According to DFT (r2SCAN), an O vacancy with added 2 F near the interface of orthorhombic Hf0.5Zr0.5O2(100) on amorphous Al2O3 (0.7 Å into the amorphous Al2O3 from interface 1) (remark: one site in one model; not checked against measurements) has a binding energy (positive if bound) relative to 2 separate atoms of interstitial F 4.5 Å into the amorphous Al2O3 (Fermi level at the CBM of orthorhombic Hf0.5Zr0.5O2) of 2.32 eV.